DFT results

crystal, space group, system, method, "magnetic ions' share of the states at the poorer edge of the gap by DMFT, taken as 0 if there is no gap or a wide band sets it [%]"
VPdZn6, P4/mmm, "double counting: fixed, bands: r2scan, kelvin: 600", r2SCAN+DMFT at 600 K with a fixed double counting, 0.00
NiPd6InTe, C2/m, "u: 7.2, double counting: fixed, bands: pbesol, kelvin: 600", PBEsol+DMFT at 600 K with U = 7.2 eV and a fixed double counting, 0.00
MoZn3, Pm-3m, -, r2SCAN+DMFT at 600 K with a fixed double counting, 0.00
V2Mn3, C2/m, "double counting: fixed, bands: pbesol, kelvin: 600", PBEsol+DMFT at 600 K with a fixed double counting, 0.00